Formula  Symmetry  Method  Result  experiment
NaBiO2  P-3m1  r2SCAN  computed least direct gap 3.24 eV  -
platinum trifluoride  R3̄, No. 148  HSE06  computed least direct gap 2.79 eV  -
CuRh₂O₄  I4₁/amd, No. 141  HSE06  computed least direct gap 1.57 eV; density 7.36 g/cm³  -
beryllium phosphinate  I4̄2d, No. 122  HSE06  computed least direct gap 7.16 eV  -
paraelectric barium aluminum oxide  -  HSE06  computed least direct gap 5.76 eV; density 4.06 g/cm³; energy above competing phases -28 meV/atom  BaAl2O4 (P63): band gap 5.8 eV (approximate), density 3.99 g/cm³
rubidium barium orthophosphate  Pnma, No. 62  HSEsol  computed least direct gap 7.01 eV; density 4.81 g/cm³; energy above competing phases -34 meV/atom  -
cubic caesium lead chloride  Pm3̄m, No. 221  HSEsol  computed least direct gap 2.52 eV; computed band gap with spin-orbit coupling 1.23 eV; density 4.17 g/cm³; energy above competing phases 18 meV/atom  density 4.168 g/cm³ (cubic perovskite, 323 K, X-ray)
LaCuW₂O₈  P1̄, No. 2  HSE06  computed least direct gap 2.82 eV  -
half-Heusler titanium nickel stannide  -  PBE  computed least direct gap 1.20 eV  -
Cu3Au2O6  C2  HSE06  computed least direct gap 2.07 eV  -
LiMg₂GaSe₄  I4̄, No. 82  HSE06  computed least direct gap 3.11 eV; density 3.69 g/cm³; energy above competing phases 15 meV/atom  -
β-Mg3As2  P-3m1  HSE06  computed least direct gap 1.73 eV  Mg3As2 (cubic, Ia-3): band gap 2.6 eV